Computed values

Crystal & Space group & System & Method & Remark & Result \\
\hline
bixbyite indium oxide & - & Be–vacancy pair moving on the In sublattice, q=-4 & HSE06 & The guest and the vacancy have formal charges of one sign, so they may repel, and be kept together only by the definition; this method missed its lab check & migration energy barrier for 3D percolation 1.93 eV \\
orthorhombic disilicon dinitride oxide & Cmc21, #36 & interstitial Mg diffusion, q=+2 & HSE06 & - & migration energy barrier along the [0 0 1] direction 0.58 eV \\
orthorhombic yttrium fluoride & Pnma, #62 & interstitial He diffusion, q=0 & r²SCAN & - & migration energy barrier along the [0 1 0] direction 0.59 eV; migration barrier ΔE_m in all three dimensions (upper limit) 0.66 eV \\
EuIn2P2 & P63/mmc, #194 & Eu vacancy (V_{Eu}) diffusion, path: the easiest & r²SCAN+rVV10 on a learned potential's paths & - & E_mig 2.03 eV \\